Computed values

- CH3CH2O(ads) on Ru(0001) (1.9 CH3C5H4/nm² preadsorbed), 1.59 nm² cell: rev-vdW-DF2 (remark: this method missed its lab check on clean surfaces; the clean surface's cell may differ in width) adsorption energy penalty vs. the clean surface (positive = weaker binding) 0.11 eV